{"compound": "La2Zn4SnGe3", "space_group": "P-4m2", "system": "neutral Ge vacancy (5-fold site), 30-atom cell", "method": "AM05", "electronic DOS in a window of about ±0.4 eV centered on the Fermi energy [states/eV per atom]": 0.312}
{"compound": "Ag4In5", "space_group": "C2/m", "system": "Zn substituting for In (10-fold site), 1 in 15", "method": "LDA", "electronic DOS in a window of about ±0.4 eV centered on the Fermi energy [states/eV per atom]": 0.303}
{"compound": "ZnNi2V", "space_group": "P4/mmm", "system": "point defect v_{Ni}^×, supercell of 32 atoms", "method": "LDA", "electronic DOS in a window of about ±0.4 eV centered on the Fermi energy [states/eV per atom]": 0.750}
{"compound": "Rh2MgSi", "space_group": "P4/mmm", "system": "point defect Hg_{Mg}, 1/8 substitution", "method": "PBEsol", "electronic DOS in a window of about ±0.4 eV centered on the Fermi energy [states/eV per atom]": 0.308}
{"compound": "Hf3Rh2NiGa3", "space_group": "P31m", "system": "neutral Ga-on-Hf antisite, 27-atom cell", "method": "vdW-DF3-opt1", "electronic DOS in a window of about ±0.4 eV centered on the Fermi energy [states/eV per atom]": 0.507}
{"compound": "beta1-AlCu3", "system": "point defect Mg_{Cu} (next to 4 Al and 4 Cu), 1/24 substitution", "method": "PBEsol", "electronic DOS in a window of about ±0.4 eV centered on the Fermi energy [states/eV per atom]": 0.276}
{"compound": "PtYMg5", "space_group": "Cmcm", "system": "point defect Ca_{Mg} (10-fold site), 1/30 substitution", "method": "LDA", "electronic DOS in a window of about ±0.4 eV centered on the Fermi energy [states/eV per atom]": 0.500}
{"compound": "Ir2ZnGa", "space_group": "Fm-3m", "method": "PBEsol", "remark": "doubtful", "electronic DOS in a window of about ±0.4 eV centered on the Fermi energy [states/eV per atom]": 0.319}
{"compound": "Mo6NaSe8", "space_group": "R-3", "method": "HSE06", "electronic DOS in a window of about ±0.4 eV centered on the Fermi energy [states/eV per atom]": 0.347}
{"compound": "Sc4BiSb2", "space_group": "I-42d", "method": "r2SCAN+SOC", "electronic DOS in a window of about ±0.4 eV centered on the Fermi energy [states/eV per atom]": 0.963}
{"compound": "SnInSr2", "space_group": "P21/m", "method": "SOGGA", "electronic DOS in a window of about ±0.4 eV centered on the Fermi energy [states/eV per atom]": 0.567}
{"compound": "Pd3NiTi4Hf4", "space_group": "Pm", "method": "r2SCAN+rVV10", "electronic DOS in a window of about ±0.4 eV centered on the Fermi energy [states/eV per atom]": 0.939, "excess enthalpy over a mechanical mixture of Pnma HfTiNi and Pnma HfTiPd [meV atom⁻¹]": 2.808}
{"compound": "RuZrBa2O6", "space_group": "Fm-3m", "method": "PBEsol", "electronic DOS in a window of about ±0.4 eV centered on the Fermi energy [states/eV per atom]": 0.297, "spin polarisation of the electronic states near the Fermi level [%]": -56.84, "maximum atom-resolved spin moment [μ_B]": 1.175}
{"compound": "ZnCuNiRh", "space_group": "F-43m", "method": "optPBE-vdW", "electronic DOS in a window of about ±0.4 eV centered on the Fermi energy [states/eV per atom]": 1.266}
{"compound": "Ni7Mo", "space_group": "Fm-3m", "system": "point defect Ni_{Mo}^×, supercell of 32 atoms", "method": "PBEsol", "electronic DOS in a window of about ±0.4 eV centered on the Fermi energy [states/eV per atom]": 1.492, "spin polarisation of the electronic states near the Fermi level [%]": -30.80, "total magnetic moment per cell [μ_B]": 9.392, "maximum atom-resolved spin moment [μ_B]": 0.722}
{"compound": "BaW4O12", "space_group": "Im-3m", "system": "Sn substituting for W, 1 in 8", "method": "optB88-vdW", "electronic DOS in a window of about ±0.4 eV centered on the Fermi energy [states/eV per atom]": 0.093}
{"compound": "Ni3Pt3Ti2", "space_group": "Pmmm", "method": "r2SCAN+rVV10", "electronic DOS in a window of about ±0.4 eV centered on the Fermi energy [states/eV per atom]": 0.514}
{"compound": "Cr6MgP4", "space_group": "P-6m2", "system": "point defect Mg_{Cr}^× (11-fold site), supercell of 33 atoms", "method": "HISS", "electronic DOS in a window of about ±0.4 eV centered on the Fermi energy [states/eV per atom]": 0.217, "spin polarisation of the electronic states near the Fermi level [%]": -77.36, "total magnetic moment per cell [μ_B]": 34, "maximum atom-resolved spin moment [μ_B]": 2.446}
{"compound": "Mn4CrW", "space_group": "F-43m", "system": "point defect Fe_{W}, 1/4 substitution", "method": "r²SCAN", "electronic DOS in a window of about ±0.4 eV centered on the Fermi energy [states/eV per atom]": 1.160, "spin polarisation of the electronic states near the Fermi level [%]": 55.93, "total magnetic moment per cell [μ_B]": 32.43, "maximum atom-resolved spin moment [μ_B]": 3.016}
{"compound": "Pt2VS6", "space_group": "P-3m1", "method": "EV93", "electronic DOS in a window of about ±0.4 eV centered on the Fermi energy [states/eV per atom]": 0.322, "spin polarisation of the electronic states near the Fermi level [%]": 71.90, "maximum atom-resolved spin moment [μ_B]": 1.262}
{"compound": "La3Ru", "space_group": "Pnma", "system": "Zr substituting for La (site 1 of 2), 4.17% Zr", "method": "r2SCAN+SOC", "electronic DOS in a window of about ±0.4 eV centered on the Fermi energy [states/eV per atom]": 1.103}
{"compound": "Pd6YCa", "space_group": "P-6m2", "system": "point defect V_{Pd}^× (site 1 of 2), supercell of 24 atoms", "method": "PBEsol", "electronic DOS in a window of about ±0.4 eV centered on the Fermi energy [states/eV per atom]": 0.691}
{"compound": "Pd5Si", "space_group": "Cmcm", "system": "point defect V_{Si}^×, supercell of 36 atoms", "method": "TM", "electronic DOS in a window of about ±0.4 eV centered on the Fermi energy [states/eV per atom]": 0.805}
{"compound": "AlMoNbC", "space_group": "P63mc", "system": "point defect Cr_{Mo}, 1/8 substitution", "method": "mBEEF", "electronic DOS in a window of about ±0.4 eV centered on the Fermi energy [states/eV per atom]": 0.460}